DFT results

## zinc beryllium telluride ZnBeTe2 [P-4m2]
an optimally tuned hybrid (PBE-based) results
tuned fraction of short-range exact exchange: 34.4 %
Wannier function spread (tuning orbital): 3.24 Å²

## zinc vanadium nitride Zn2VN3 [Cmc21]
an optimally tuned hybrid (PBE-based) results
tuned fraction of short-range exact exchange: 14.6 %
Wannier function spread (tuning orbital): 1.72 Å²

## Mg2Al2Se4S [P-3m1]
an optimally tuned hybrid (PBE-based) results
tuned fraction of short-range exact exchange: 40.4 %
Wannier function spread (tuning orbital): 2.21 Å²

## In3GaO6 [R-3]
an optimally tuned hybrid (PBE-based) results
tuned fraction of short-range exact exchange: 22.8 %
Wannier function spread (tuning orbital): 1.40 Å²

## LuAP (LuAlO3)
an optimally tuned hybrid (PBE-based) results
tuned fraction of short-range exact exchange: 31.4 %
Wannier function spread (tuning orbital): 1.06 Å²

## HgIn2O4 [Fd-3m]
an optimally tuned hybrid (PBE-based) results
tuned fraction of short-range exact exchange: 20.7 %
Wannier function spread (tuning orbital): 1.47 Å²

## GeAs4Se7 [P-3m1]
an optimally tuned hybrid (PBE-based) results
tuned fraction of short-range exact exchange: 19.4 %
Wannier function spread (tuning orbital): 5.63 Å²

## RuSi2 [Cmce]
an optimally tuned hybrid (PBE-based) results
tuned fraction of short-range exact exchange: 6.3 %
Wannier function spread (tuning orbital): 1.98 Å²

## Ag3PS4 [Pmn21]
an optimally tuned hybrid (PBE-based) results
tuned fraction of short-range exact exchange: 27.7 %
Wannier function spread (tuning orbital): 3.15 Å²

## potassium copper zirconium selenide KCuZrSe3 [Cmcm]
an optimally tuned hybrid (PBE-based) results
tuned fraction of short-range exact exchange: 32.2 %
Wannier function spread (tuning orbital): 2.64 Å²

## Cu2GaAlS4 [I-4]
an optimally tuned hybrid (PBE-based) results
tuned fraction of short-range exact exchange: 25.5 %
Wannier function spread (tuning orbital): 3.21 Å²

## ScGa3N4 [Cm]
an optimally tuned hybrid (PBE-based) results
tuned fraction of short-range exact exchange: 19.9 %
Wannier function spread (tuning orbital): 1.66 Å²

## TlCaPO4·6H2O [Pmn21]
an optimally tuned hybrid (PBE-based) results
tuned fraction of short-range exact exchange: 33.4 %
Wannier function spread (tuning orbital): 2.91 Å²

## schiavinatoite (NbBO4)
an optimally tuned hybrid (PBE-based) results
tuned fraction of short-range exact exchange: 24.6 %
Wannier function spread (tuning orbital): 1.05 Å²

## titanium tin oxide TiSn9O20 [C2/m]
an optimally tuned hybrid (PBE-based) results
tuned fraction of short-range exact exchange: 23.7 %
Wannier function spread (tuning orbital): 0.94 Å²

## SnC2O4 [C2/c]
an optimally tuned hybrid (PBE-based) results
tuned fraction of short-range exact exchange: 45.6 %
Wannier function spread (tuning orbital): 1.81 Å²

## InAl(BO3)2 [R-3]
an optimally tuned hybrid (PBE-based) results
tuned fraction of short-range exact exchange: 31.9 %
Wannier function spread (tuning orbital): 0.90 Å²

## indium gallium aluminum oxide InGa2AlO6 [Pna21]
an optimally tuned hybrid (PBE-based) results
tuned fraction of short-range exact exchange: 28.8 %
Wannier function spread (tuning orbital): 0.99 Å²

## NaInNb(PO4)3 [R3c]
an optimally tuned hybrid (PBE-based) results
tuned fraction of short-range exact exchange: 34.2 %
Wannier function spread (tuning orbital): 1.48 Å²

## magnesium beryllium telluride MgBeTe2 [I-42d]
an optimally tuned hybrid (PBE-based) results
tuned fraction of short-range exact exchange: 40.5 %
Wannier function spread (tuning orbital): 2.93 Å²

## smithsonite (ZnCO3) [R-3c]
an optimally tuned hybrid (PBE-based) results
tuned fraction of short-range exact exchange: 31.5 %
Wannier function spread (tuning orbital): 0.98 Å²

## zinc indium telluride ZnIn2Te4 [I-4]
an optimally tuned hybrid (PBE-based) results
tuned fraction of short-range exact exchange: 30.6 %
Wannier function spread (tuning orbital): 3.37 Å²

## calcium zirconium oxide Ca6ZrO8 [Fm-3m]
an optimally tuned hybrid (PBE-based) results
tuned fraction of short-range exact exchange: 29.9 %
Wannier function spread (tuning orbital): 1.13 Å²

## CuGeON [Pmc21]
an optimally tuned hybrid (PBE-based) results
tuned fraction of short-range exact exchange: 28.7 %
Wannier function spread (tuning orbital): 0.65 Å²